La2ZnNiS6 (space group #26) / r²SCAN+rVV10 / calculated energy gap: 0.00 eV
Mn4IrGa (space group #38) / r²SCAN / net spin moment: 0.00 μB/atom
LaGeP2 (space group #127) / r²SCAN+rVV10 / net spin moment: 0.00 μB/atom
Be2AlNbN4 (space group I-42m) / HSE / calculated energy gap: 4.37 eV
CaYNiF7 (space group P21) / r²SCAN+U / mean atomic volume: 12.5 Å^3/atom
SrAuSnF7 (space group Ima2) / r²SCAN / volumetric mass density: 5.90 g cm⁻³ / signed distance to the hull of all other phases (positive above): 41 meV per atom / cohesive energy E_c: 4.25 eV atom⁻¹
LaCo2Cu3 (space group #65) / r²SCAN / signed distance to the hull of all other phases (positive above): 78 meV per atom / DOS at E_F: 0.47 per eV per atom
Ti2Mn2FeAl (space group #63), (110) surface / r²SCAN / workfunction: 4.18 eV
Zr2AgB3 (space group #166), compare: mixture / LDA / LDA equilibrium volume: 12.09 Å^3/atom / LDA-calculated formation enthalpy ΔH_f at 0 K: -0.791 eV atom⁻¹
TiNbCrMnNi (space group P21/m) / r²SCAN / formation energy from the elements: -0.12 eV atom⁻¹
corundum-type titanium(III) oxide (space group #167) / r²SCAN / G: 97 GPa / Young's modulus E: 256 GPa [experimental value: shear modulus 94.5 GPa]
HfSe (space group Pnma) / r²SCAN+rVV10 / mean atomic volume: 19.6 Å^3/atom
AgAsSe2 (space group #166) / r²SCAN / incompressibility: 72 GPa
alpha-boron oxide / HSE / calculated minimum vertical gap between the valence and conduction bands: 8.77 eV
Ni2SnO5 (space group #9) / r²SCAN+U+rVV10 / formation energy from the elements: -1.19 eV atom⁻¹
Ba10Ni5O17 (space group #71) / r²SCAN / incompressibility: 94 GPa
BaFeTe3 (space group #14) / r²SCAN / volumetric mass density: 5.83 g cm⁻³ / signed distance to the hull of all other phases (positive above): 79 meV per atom / cohesive energy E_c: 3.54 eV atom⁻¹ / DOS at E_F: 0.31 per eV per atom
Ti2WO6 (space group #11) / r²SCAN+U / volumetric mass density: 5.20 g cm⁻³ / signed distance to the hull of all other phases (positive above): 169 meV per atom
2H-aluminum nitride / GW (G₀W₀@r²SCAN) / calculated energy gap: 6.37 eV [experimental value: band gap 6.02 eV (wurtzite, 298 K)]
Sr2TiVN4 (space group #99), (110) surface / r²SCAN / E_vac − E_VBM: 3.39 eV
PbPdSe (space group P213) / r²SCAN / volumetric mass density: 9.71 g cm⁻³ / signed distance to the hull of all other phases (positive above): 74 meV per atom / cohesive energy E_c: 3.59 eV atom⁻¹ / DOS at E_F: 0.30 per eV per atom
NiAl2 (space group #189) / r²SCAN / center of gravity of the occupied Ni d-projected DOS: -2.67 eV
SrCaScRuO6 (space group #4), (001) surface / r²SCAN / E_vac − E_VBM: 4.43 eV
Ba3Sr5Si16 (space group #6) / TASK / calculated difference between the minimum direct gap and the fundamental gap with the TASK functional: 0.16 eV
Sr2MoO5 (space group #12) / r²SCAN / formation energy from the elements: -2.83 eV atom⁻¹
MnHfO3 (space group R-3) / a learned potential, on a structure that the potential relaxed and DFT didn't / volume of the MLFF-optimized structure without DFT optimization: 12.10 Å^3/atom / E_f (MLIP energy and geometry, not DFT-relaxed): -3.125 eV atom⁻¹ / machine-learned force field energy above the hull of competing phases (MLFF-optimised geometry, not optimised by DFT): 34 meV per atom
V2MoO4 (space group #91) / r²SCAN+U / volumetric mass density: 5.38 g cm⁻³ / signed distance to the hull of all other phases (positive above): 89 meV per atom
YHfGe2N5 (space group #12) / r²SCAN / volumetric mass density: 6.00 g cm⁻³ / signed distance to the hull of all other phases (positive above): 79 meV per atom / cohesive energy E_c: 5.62 eV atom⁻¹
Ag4P3 (space group #2), nonmagnetic calculation / r²SCAN+rVV10 / formation energy from the elements: 0.01 eV atom⁻¹
Co3Ni3C (space group #157), double counting: fixed, bands: pbesol, kelvin: 600 / PBEsol+DMFT at 600 K with a fixed double counting, paramagnetic / DMFT spectral gap in the paramagnetic state: 0.0 eV / DMFT mass enhancement: 1.91 / γ per formula unit (DMFT): 79.9 mJ/(mol K²) / largest screened local moment along one axis from paramagnetic DMFT: 0.64 μB / largest equal-time local moment ⟨m_z²⟩^(1/2) from dynamical mean-field theory (DMFT): 1.56 μB
Ge2WSe7 (space group #5) / r²SCAN+rVV10 / calculated minimum vertical gap between the valence and conduction bands: 1.07 eV
In4B (space group #10) / r²SCAN / formation energy from the elements: 0.07 eV atom⁻¹